Calculated properties

| Compound | System | Method | Remark | Result |
|---|---|---|---|---|
| octafluorocyclobutane adsorbed on α-cristobalite SiO2(101) with 4.9 Si-CH3 per nm² | molecular adsorption, coverage 0.61 nm⁻² | rev-vdW-DF2//r²SCAN+rVV10 | not checked against measurements | Ead (negative values indicate attraction to the surface) -0.25 eV |
| one Cl atom replacing one O atom in a-InGaZnO4 at a reduced density of 5.53 g/cm³ | parent site O, CN = 4: Ga 1.87 Å, In 2.11 Å, In 2.24 Å, In 2.42 Å, Fermi level: CBM, references: ½Cl2, ½O2 | HISS | a learned potential made the glass; not checked against measurements; one site in one model | E_f (q = -1) 3.64 eV |